Cd3Se2S (Cc, no. 9) was studied in AMSET without the carriers' screening of phonons (r²SCAN's bands fitted to HSE06's, with spin-orbit coupling), where its μe (AMSET, 600 K) equals 127 cm²/(V s), its maximum n-type power factor at 600 K (AMSET) equals 3.6 μW/(cm K²), its AMSET thermopower at n = 10¹⁹ cm⁻³ and T = 600 K equals -151 μV/K, its maximum n-type thermoelectric figure of merit at 600 K for an assumed κL equals 0.18, its μe (AMSET, 600 K, second-best axis) equals 126 cm²/(V s) and its electron POP scattering rate at 600 K (undoped crystal) equals 91.5 per ps.